Calculated properties

| Formula | Space group | System | Functional | Remark | Result |
|---|---|---|---|---|---|
| tetragonal Ca4PS2Cl | I4/mmm, no. 139 | - | r2SCAN | doubtful | mean electron mass 0.43 m_e |
| Fe3Pd2Pt4Ni3 | P2/m | - | PBEsol | - | mean distance from the Pd site to its 12 nearest neighbours 2.647 Å |
| trigonal Pb3Nb2ZrO9 | P-3m1, no. 164 | - | r²SCAN+rVV10 | - | computed band gap 0.00 eV |
| tetragonal InBiV2O8 | I-4, no. 82 | - | GAM | doubtful | hole mass (harmonic mean over directions) 1.734 m_e |
| rhombohedral Hf2FeN | R3m, no. 160 | - | TM | - | net moment 0.32 μB/atom |
| monoclinic La2AgN2O | C2/m, no. 12 | - | BLYP | doubtful: it includes the strain energy of another functional's geometry | energy of formation -1.32 eV/atom |
| orthorhombic PtSeO4 | Cmcm, no. 63 | under 2.5 GPa pressure | HSE06 | - | volume 11.6 Å³/atom |
| Co3Ni5 | I-4m2 | - | PBEsol | without LO-TO splitting | top optical phonon 288 cm-1 |
| orthorhombic V2Pt3 | Immm, no. 71 | (100)-plane biaxial strain: -3% | r2SCAN | - | longest distance from Pt to its first shell of neighbours 2.770 Å; strain normal to the (100) plane 2.213 % |
| triclinic HfSe2I2 | P-1, no. 2 | - | HSE06+D3 | - | computed band gap 2.08 eV |
| tetragonal HfV2WO10 | P4, no. 75 | - | PET-MAD-S 1.6 (machine-learned potential) | - | elastic constant C44 39.23 GPa; Poisson's ratio (Hill average) 0.215; longitudinal speed of sound in a polycrystal 5.114 km/s; transverse speed of sound in a polycrystal 3.080 km/s; elastic Debye temperature 429.0 K |
| BrI | P63/mmc | - | rev-vdW-DF2 | doubtful | lattice constant c 8.126 Å |